First-principles data

| crystal | case | method | remark | result |
|---|---|---|---|---|
| graphite(0001) | one impact of a neutral 5 eV Ar atom, incident at 60° from the normal, on a line that passes 1.62 Å from C at the top and 0.99 Å from C at the top, slab at 0 K | r2SCAN molecular dynamics | not checked against measurements; one trajectory, not a mean | number of substrate bonds left broken 0.00 |
| F/Si(100)-(2×1) (two F per dimer, one on each atom) | one impact of a neutral 15 eV Ar atom, incident along the normal, aimed at a point 0.1 Å from the highest Si atom, on a line that passes 0.59 Å from F 1.5 Å above the top and 0.10 Å from Si at the top, slab at 0 K | r2SCAN molecular dynamics | not checked against measurements; one trajectory, not a mean | number of the slab's bonds left broken (between the atoms that remain, after relaxing) 2; number of new bonds in the slab (between the atoms that remain, after relaxing) 2 |
| clean (111) surface of platinum | one impact of a neutral 6.8 eV Xe atom, incidence angle 30° from the surface normal, impact parameters 1.38 and 1.86 Å to two top-layer Pt atoms, slab at 0 K | r2SCAN molecular dynamics | not checked against measurements; one trajectory, not a mean | number of substrate bonds left broken 0.00 |